Calculated properties

BiCoC<sub>3</sub>O<sub>3</sub> [I4<sub>1</sub>/amd] was studied in r2SCAN+rVV10, where its magnetic moment equals 0.0 μ_B/atom.

Within r2SCAN+rVV10, MgSn<sub>3</sub> [Pm-3m] is found to have a magnetic moment of 0.0 μ_B/atom.